formula, symmetry, system, functional, result
MgNb2Rh3, P4/mmm, "(110) surface, 8.3 Å film", DFT-PBEsol, vacuum work function 4.47 eV
Ba2CaPt7Al2, C2/m, "Cd substituting for Al, 1 in 6", DFT (r2SCAN), density of states N(E) averaged over approximately EF ± 0.4 eV 0.383 states/eV per atom
MgGaAlSe2STe, "P1, No. 1", -, PET-OMat-S (machine-learned potential), incompressibility 33 GPa
CaF2-type nickel disilicide, -, "Hf replacing Ni (Hf_{Ni}), 1 out of 8", DFT-PBEsol, energy of substitution 2.81 eV